Formula  Space group  Theory  Remark  Result
Ag3Bi8S13  C2/m  r2SCAN+rVV10  -  elongation of the equilibrium shape 1.21; flatness of the equilibrium shape 1.012; share of the equilibrium shape on its main form of face 32 %; mean surface energy of the equilibrium shape 0.46 J/m²; formation energy of a 5 nm particle -0.266 eV per atom; sphericity of the equilibrium shape 0.92
Fe3GaGe2  P6/mmm  r2SCAN meta-GGA  -  elongation of the equilibrium shape 1.034; flatness of the equilibrium shape 1; share of the equilibrium shape on its main form of face 37 %; mean surface energy of the equilibrium shape 1.60 J/m²; formation energy of a 5 nm particle 0.099 eV per atom; sphericity of the equilibrium shape 0.96
Sr2NdBiO6  P21/c  r2SCAN+rVV10  -  elongation of the equilibrium shape 1.01; flatness of the equilibrium shape 1.07; share of the equilibrium shape on its main form of face 28 %; mean surface energy of the equilibrium shape 1.23 J/m²; formation energy of a 5 nm particle -2.497 eV per atom; sphericity of the equilibrium shape 0.94
O5 Si2 Sr1  P-1, #2  r2SCAN+rVV10  with most of the surface rearranged  elongation of the equilibrium shape 1.13; flatness of the equilibrium shape 1.03; share of the equilibrium shape on its main form of face 22 %; mean surface energy of the equilibrium shape 1.12 J/m²; formation energy of a 5 nm particle -3.054 eV per atom; sphericity of the equilibrium shape 0.915
S1 Te2 Y3  C2/m, #12  r2SCAN+rVV10  -  elongation of the equilibrium shape 1.06; flatness of the equilibrium shape 1; share of the equilibrium shape on its main form of face 53 %; mean surface energy of the equilibrium shape 0.731 J/m²; formation energy of a 5 nm particle -1.619 eV per atom
Lu1 Na1 O2  R-3m, #166  r2SCAN+rVV10  -  elongation of the equilibrium shape 1; flatness of the equilibrium shape 1.16; share of the equilibrium shape on its main form of face 84 %; mean surface energy of the equilibrium shape 1.06 J/m²; formation energy of a 5 nm particle -2.988 eV per atom; sphericity of the equilibrium shape 0.84
Bi2 In3 O8  C2/m, #12  r2SCAN meta-GGA  -  elongation of the equilibrium shape 1.04; flatness of the equilibrium shape 2.84; share of the equilibrium shape on its main form of face 58 %; mean surface energy of the equilibrium shape 0.465 J/m²; formation energy of a 5 nm particle -1.404 eV per atom
Al1 Nb1 Zn2  P4/mmm, #123  r2SCAN meta-GGA  -  elongation of the equilibrium shape 1; flatness of the equilibrium shape 1.04; share of the equilibrium shape on its main form of face 33 %; mean surface energy of the equilibrium shape 2.057 J/m²; formation energy of a 5 nm particle -0.091 eV per atom; sphericity of the equilibrium shape 0.96